Calculations on perfluoronaphthalene (C10F8) (at 0.5 GPa) with PET-OMat-S+D3(BJ) (machine-learned potential) (remark: without LO-TO splitting) yield a highest Γ-point phonon frequency of 1608 cm-1.
With MACE-MPA-0 (machine-learned potential), we obtain for MgHfO3 in P4mm (remark: doubtful: it relaxed to a cell whose proportions differ from the given one's by over 8%; without LO-TO splitting) a highest Γ-point phonon frequency of 692 cm-1.